r2SCAN-D4//rev-vdW-DF2 predicts that solid Ru(C14H24OSi2)(CO)3 (C14H24OSi2 has SMILES C[Si](C)(C)C1=C2CCCC2=C([Si](C)(C)C)C1=O) (molecular crystal structure, sp. gr. P212121, primitive cell containing 4 f.u.) (remark: the same calculation in rev-vdW-DF2 missed its lab check on differences between like compounds) has a static sublimation energy (no vibrations) of 108.4 kJ/mol, a sublimation enthalpy at 298 K (estimated as the static energy minus 2RT) of 103.4 kJ/mol and a D4 dispersion part of the static sublimation energy of 72.9 kJ/mol. r2SCAN-D4//rev-vdW-DF2 predicts that the sublimation 1/2 Zn2(C10H24N3O)2(Et)2(s) → ZnC12H29N3O(g) (C10H24N3O has SMILES CN(C)CC([O-])(CN(C)C)CN(C)C) (molecular solid, space group: P-1, formula units per primitive cell: 1) (remark: the same calculation in rev-vdW-DF2 missed its lab check on differences between like compounds) has a static sublimation energy (no vibrations) of 131.3 kJ/mol and a sublimation enthalpy at 298 K of 127.1 kJ/mol. r2SCAN-D4//rev-vdW-DF2 predicts that solid Hf(C5H5)2(Me)Cl (molecular crystal, space group P21/c, 4 formula units per primitive cell, hypothetical packing copied from the Zr analogue, an ordered model of a disordered crystal) (remark: the same calculation in rev-vdW-DF2 missed its lab check on differences between like compounds) has a static sublimation energy (no vibrations) of 89.2 kJ/mol, a sublimation enthalpy at 298 K (estimated as the static energy minus 2RT) of 84.2 kJ/mol and a D4 dispersion part of the static sublimation energy of 50.4 kJ/mol. rev-vdW-DF2 predicts that the sublimation 1/2 Ga2(C7H17N2)2H4(s) → GaC7H19N2(g) (C7H17N2 has SMILES CN(C)CC(C)(C)C[NH-]) (molecular crystal, SG P21/c, 2 f.u./primitive cell) (remark: this method missed its lab check on differences between like compounds; this functional's sublimation energies depend on the pseudopotentials) has a static sublimation energy (no vibrations) of 119.8 kJ/mol and a sublimation enthalpy at 298 K (estimated as the static energy minus 2RT) of 114.8 kJ/mol. PBE0-D4//rev-vdW-DF2 predicts that the sublimation Ir4F20(s) → Ir4F20(g) (molecular crystal, space group P21/c, 2 formula units per primitive cell, hypothetical packing copied from the Rh analogue) (remark: the same calculation in rev-vdW-DF2 missed its lab check on differences between like compounds) has a static sublimation energy (no vibrations) of 108.6 kJ/mol, a sublimation enthalpy at 298 K of 103.7 kJ/mol and a D4 dispersion part of the static sublimation energy of 130.3 kJ/mol. r2SCAN-D4//rev-vdW-DF2 gives solid Zn(C12H27N2Si)(Et) (C12H27N2Si has SMILES CC(C)(C)[N-][Si](C)(C)CN1CCCCC1) (molecular crystal, SG P-1, 2 f.u./primitive cell) (remark: the same calculation in rev-vdW-DF2 missed its lab check on differences between like compounds) a static sublimation energy (no vibrations) of 107.8 kJ/mol, a sublimation enthalpy at 298 K (estimated as the static energy minus 2RT) of 102.8 kJ/mol and a D4 dispersion part of the static sublimation energy of 72.6 kJ/mol. r2SCAN-D4//rev-vdW-DF2 gives solid Mo(C5H4tBu)2Br2 (molecular crystal structure, sp. gr. P21212, primitive cell containing 2 f.u.) (remark: the same calculation in rev-vdW-DF2 missed its lab check on differences between like compounds) a static sublimation energy (no vibrations) of 139.0 kJ/mol, a sublimation enthalpy at 298 K of 134.4 kJ/mol and a D4 dispersion part of the static sublimation energy of 76.4 kJ/mol. r2SCAN-D4//rev-vdW-DF2 gives solid Sn(C5H4NSe)2(Me)2 (C5H4NSe has SMILES [Se-]c1ccccn1) (molecular crystal, space group Pna21, 8 formula units per primitive cell) (remark: the same calculation in rev-vdW-DF2 missed its lab check on differences between like compounds) a static sublimation energy (no vibrations) of 122.3 kJ/mol, a sublimation enthalpy at 298 K (estimated as the static energy minus 2RT) of 117.3 kJ/mol and a D4 dispersion part of the static sublimation energy of 77.3 kJ/mol. rev-vdW-DF2 gives solid Hf(C7H7)(C5H5) (C7H7 has SMILES C1=CC=C[CH-]C=C1) (molecular crystal, space group Pnma, 4 formula units per primitive cell, hypothetical packing copied from the Zr analogue) (remark: this method missed its lab check on differences between like compounds; this functional's sublimation energies depend on the pseudopotentials) a static sublimation energy (no vibrations) of 108.5 kJ/mol, a sublimation enthalpy at 298 K of 102.4 kJ/mol, an energy to separate the crystal into unrelaxed molecules of 109.8 kJ/mol and an energy change of a free molecule on relaxing from its shape in the crystal of -1.3 kJ/mol. PBE0-D4//rev-vdW-DF2 gives the sublimation Zn4(dmae)4(Et)4(s) → Zn4(dmae)4(Et)4(g) (P21/c molecular crystal, primitive cell of 4 formula units, disorder represented by an ordered model) (remark: the same calculation in rev-vdW-DF2 missed its lab check on differences between like compounds) a static sublimation energy (no vibrations) of 137.4 kJ/mol, a sublimation enthalpy at 298 K (estimated as the static energy minus 2RT) of 132.4 kJ/mol and a D4 dispersion part of the static sublimation energy of 151.4 kJ/mol. PBE0-D4//rev-vdW-DF2 predicts that solid Sn(C7H5O2)(Me)3 (C7H5O2 has SMILES O=c1cccccc1[O-]) (molecular crystal, SG P21/c, 4 f.u./primitive cell) (remark: the same calculation in rev-vdW-DF2 missed its lab check on differences between like compounds) has a static sublimation energy (no vibrations) of 96.4 kJ/mol, a sublimation enthalpy at 298 K (estimated as the static energy minus 2RT) of 91.4 kJ/mol and a D4 dispersion part of the static sublimation energy of 102.9 kJ/mol. r2SCAN-D4//rev-vdW-DF2 gives the sublimation Cu4(C3F5O2)4(s) → Cu4(C3F5O2)4(g) (C3F5O2 has SMILES O=C([O-])C(F)(F)C(F)(F)F) (P-1 molecular crystal, primitive cell of 2 formula units, disorder represented by an ordered model) (remark: the same calculation in rev-vdW-DF2 missed its lab check on differences between like compounds; the crystal's bond lengths may be wrong, to judge by measurements) a static sublimation energy (no vibrations) of 180.3 kJ/mol, a sublimation enthalpy at 298 K of 176.7 kJ/mol and a D4 dispersion part of the static sublimation energy of 100.0 kJ/mol.